DFT results

Task: estimate the SevenNet-0 (machine-learned potential) result for MgAg2SiS4 (I-4) (+4.5% biaxial strain in the (001) plane).
Answer: E_strain 12.23 meV atom⁻¹ and avg. in-plane stress (+ = tension) 1.962 GPa

Task: estimate the GFN1-xTB (tight binding) result for GeSi2N4 (P2_1/m) (uniaxial strain ε = -1.6% along [010]).
Answer: E_strain 2.909 meV atom⁻¹ and uniaxial stress (tension positive) -4.949 GPa

Task: estimate the GGA-PBEsol result for indium aluminum oxide (InAlO3) (R3m) (-1.5% biaxial strain parallel to (10-10)).
Answer: E_strain 4.709 meV atom⁻¹ and avg. in-plane stress (+ = tension) -4.619 GPa

Task: estimate the LDA result for Pb6S3SeTe2 (C2/m) (+0.5% biaxial strain parallel to (100)).
Answer: E_strain 0.490 meV atom⁻¹ and avg. in-plane stress (+ = tension) 0.562 GPa

Q: What does PET-OMat-S (machine-learned potential) give for iron cobalt nickel boride (Fe2CoNiB4) (Pm) (+2% biaxial strain parallel to (001))?
A: The E_strain is 7.974 meV atom⁻¹ and the avg. in-plane stress (+ = tension) is 7.966 GPa.

Task: estimate the MACE-MPA-0 (machine-learned potential) result for manganese telluride (MnTe) (P6_3/mmc) (+2.4% biaxial strain parallel to (0001)).
Answer: E_strain 5.977 meV atom⁻¹ and avg. in-plane stress (+ = tension) 1.644 GPa

Q: What does PET-OMat-S (machine-learned potential) give for NaLiI6O16 (P-4) (+0.8% biaxial strain parallel to (100)) (remark: doubtful: the cells may differ in a second way, such as a distortion that only some of them made, so their differences needn't come from the stated change)?
A: The E_strain is -1.116 meV atom⁻¹ and the avg. in-plane stress (+ = tension) is 0.042 GPa.

Task: estimate the PET-OMat-S (machine-learned potential) result for strontium hafnium niobium oxide (Sr2HfNbO6) (I4/m) (-2.25% biaxial strain parallel to (100)).
Answer: E_strain 13.09 meV atom⁻¹ and avg. in-plane stress (+ = tension) -6.984 GPa

Task: estimate the GGA-PBEsol result for scandium indium oxide (ScInO3) (R-3) (+0.5% biaxial strain parallel to (0001)).
Answer: E_strain 0.568 meV atom⁻¹ and avg. in-plane stress (+ = tension) 1.644 GPa

Task: estimate the SevenNet-0 (machine-learned potential) result for ordered Ta0.5Nb0.5Co2 (P-6m2) (+2.4% (0001) biaxial strain, out-of-plane dimension fixed).
Answer: E_strain 20.62 meV atom⁻¹ and avg. in-plane stress (+ = tension) 10.17 GPa

Q: What does MACE-MPA-0 (machine-learned potential) give for MgZnSi2As4 (I-4) (-1.2% uniaxial strain along [110])?
A: The E_strain is 0.746 meV atom⁻¹ and the uniaxial stress (tension positive) is -0.862 GPa.

Task: estimate the PET-MAD-S 1.6+D3(BJ) (machine-learned potential) result for indium gallium arsenide (InGa6As7) (R3m) (+0.8% biaxial strain parallel to (11-20)).
Answer: E_strain 1.324 meV atom⁻¹ and avg. in-plane stress (+ = tension) 1.106 GPa